{"compound": "clean Cu(111) vs. methylated amorphous SiO2 as a proxy for SiOCH, with Si-CH3 and OH densities of 2.8 and 1.4 nm⁻²", "system": "initial uptake of bis(ethylcyclopentadienyl)ruthenium after the inhibitor (dimethylamino)dimethyl(3,3,3-trifluoropropyl)silane (100 Pa; a full layer wherever it stays), precursor partial pressure 10 Pa", "method": "transition-state theory on r2SCAN+rVV10 (no better than guessing on published processes)", "remark": "this method missed its lab check on sticking probabilities; first steps on ideal surfaces, not a film's selectivity; one patch of a glass that a learned potential made; the limits are for a further step that takes 1 s or no time; the slab may have a lower form; this approach missed its lab check on selectivity; uptake on Cu(111) may be too high; uptake on SiOCH may be too high", "lower estimate of log10 of the relative uptake rate, Cu(111) vs. SiOCH, at T = 150 °C": 26.8, "upper estimate of log10 of the uptake rate on Cu(111) relative to SiOCH at 150 °C": 29.2}